Ag2 Cu3 (#166) by PET-OMat-S (machine-learned potential) → elastic constant C44 26.92 GPa, Poisson's ratio (Hill average) 0.375, longitudinal speed of sound in a polycrystal 4.071 km/s, transverse speed of sound in a polycrystal 1.820 km/s, elastic Debye temperature 251.3 K
Mo1 Ti3 (#74) by PBEsol → formation energy 0.00 eV/atom
A15 V3Sn (Pm-3n) by RPA@r2SCAN → formation energy -0.18 eV/atom; vs experiment: formation enthalpy = -66.9 kJ/mol (cubic, 298 K)
NpSe2 (P4/nmm) by WC → net magnetic moment 1.27 μB/atom
Al3 Ga1 In6 P10 (#6), ε<sub>biax</sub> = -3% in the (100) plane by HSE06 → calculated smallest direct gap 1.852 eV, hole mass (harmonic mean over directions) 0.272 m_e, energy relative to the unstrained cell 21.57 meV/atom, mean in-plane stress, positive in tension -5.054 GPa
Hf1 Se1 Ta1 Te3 (#6), ε<sub>biax</sub> = -2% in the (001) plane by r2SCAN+rVV10 → lattice constant a 6.399 Å, lattice constant b 3.686 Å, lattice constant c 6.800 Å, density 8.501 g/cm³, mean distance to the nearest neighbour 2.708 Å, shortest distance from Se to its first shell of neighbours 2.618 Å
HfMoWN3 (Imm2), at 5 GPa by r²SCAN → calculated band gap 0.00 eV
Ba2 Cd1 P2 (#36) by PBEsol → formation energy -0.91 eV/atom
BTe3O3F15 (P63/m), +1.5% biaxial strain in the (0001) plane by evGW0@r2SCAN → calculated smallest direct gap 9.697 eV
Cl1 O1 Sc1 (#12) by r2SCAN+D3(BJ) → mean distance from the Cl site to its first shell of neighbours 3.334 Å
Au3 Sb1 Y4 (#139) by HSE06 → volume 24.2 Å³/atom
Ir3 Pt4 W1 (#139) by PET-OMat-S (machine-learned potential) → formation energy -0.06 eV/atom